We ran HSE on a 2D sheet of MnPd2O6 (manganese palladium oxide) (P-31m) (2 layers) and found that its mh* (harmonic average over directions) is 2.160 m0 and its largest local spin magnetic moment μ_spin is 2.829 μ_B.